Calculated properties

At the PBEsol level, Pd3In2 in P-3m1 shows a DOS near E$_F$ (about ±0.2 eV) of 0.458 states/eV per atom, a single-crystal elastic constant C11 of 146.6 GPa, a single-crystal elastic constant C12 of 142.2 GPa, a single-crystal elastic constant C13 of 76.14 GPa, a single-crystal elastic constant C33 of 220.8 GPa and a single-crystal elastic constant C44 of 25.94 GPa.
At the r2SCAN level, tetragonal KNaMnH$_6$ in P4/nmm shows a magnetization M of 0.33 μB/atom.
According to r2SCAN+D3(BJ), orthorhombic GaAlSe$_3$ in Cmc2$_1$ has a formation energy from the elements of -0.83 eV/atom.
At the r2SCAN level, RuCo4NiPt2 in R-3m shows a theoretical density of 12.64 g/cm³, a mean nearest-neighbour (NN) spacing of 2.515 Å, a unit cell dimension a of 4.185 Å, a length of lattice vector c of 20.42 Å and an average Pt-site bond length (14 nearest neighbors) of 2.729 Å.
At the PBEsol level, rhombohedral TaTi$_3$O$_8$ in R$\bar{3}$ shows a magnetization M of 0.05 μB/atom.
At the PBEsol+DMFT level, tetragonal LaLu$_2$Co$_2$B$_2$O$_3$ in I4/mmm shows a maximum long-time d-shell magnetic moment in the paramagnetic phase of 0.057 μB, a maximum equal-time d-shell moment of 1.342 μB and a quasiparticle mass renormalization of 1.096.
At the PBEsol level, Ca5BiPO2 in Cm shows a 50th-percentile optical transition energy of 3.568 eV.
At the PET-OMat-S (machine-learned potential) level, Sr2Pd3ZnGa4 in P-4m2 (remark: without LO-TO splitting) shows an ω$_{max}$(Γ) of 183 cm⁻¹.
At the EAM (force field) level, tetragonal Ni$_3$Ag$_2$Cu$_2$ in I4mm shows a polycrystalline shear modulus in the Voigt-Reuss-Hill approximation of 32.50 GPa, an E$_{Hill}$ of 88.90 GPa, a single-crystal elastic constant C11 of 159.8 GPa, a single-crystal elastic constant C12 of 65.96 GPa, a single-crystal elastic constant C13 of 105.1 GPa and a single-crystal elastic constant C33 of 138.6 GPa.
At the mBEEF level, trigonal In$_4$Al$_2$Sb$_3$As$_3$ in P3m1 shows an average volume per atom of 29.8 Å^3/atom.
At the MACE-MPA-0 (machine-learned potential) level, tetragonal Ba$_2$PrRuO$_6$ in P4/mmm (+3% axial strain in the [100] direction) shows an average volume per atom of 16.6 Å^3/atom.
According to BEEF-vdW, Co2LiSi in Fm-3m has a formation energy from the elements of -0.41 eV/atom.
At the HSE06 level, tetragonal BaCdBiF in P4/nmm shows a theoretical density of 7.309 g/cm³, a mean nearest-neighbour (NN) spacing of 2.854 Å, a unit cell dimension a of 4.676 Å, a length of lattice vector c of 9.929 Å and an average Cd-site bond length (8 nearest neighbors) of 3.156 Å.
At the PET-MAD-S 1.6 (machine-learned potential) level, CdTa2Mo in P4/mmm shows a frequency of the lowest Γ-point optical mode (negative values denote imaginary frequencies) of 101.1 cm⁻¹.
At the PET-OMat-S (machine-learned potential) level, hexagonal UPt$_2$Sn in P6$_3$/mmc (+1.6% equibiaxial strain in (0001)) (remark: doubtful: it relaxed to a cell whose proportions differ from the given one's by over 8%) shows an average volume per atom of 22.7 Å^3/atom.
At the HSE06 level, orthorhombic In$_3$AlO$_6$ in Cmc2$_1$ shows a formation energy from the elements of -1.97 eV/atom.